Computed values

DFT-r2SCAN predicts that NdFeSi (P4/nmm) has a volume of 19.7 Å³ per atom.
DFT-r2SCAN gives elpasolite-type K₂NaGaF₆ a mean Bader charge (K) of 0.90 e, a mean Bader charge (Na) of 0.90 e, a mean Bader charge (Ga) of 2.19 e and a mean Bader charge (F) of -0.82 e.
DFT-r2SCAN gives CaAu₄Al₂ (I4/mmm) a permittivity at 633 nm (ε1) of -14 and a permittivity at 633 nm (ε2) of 20.
DFT-r2SCAN predicts that ZrTa2Nb3 (P4/mmm) has a permittivity at 633 nm (ε1) of -6.7 and a permittivity at 633 nm (ε2) of 14.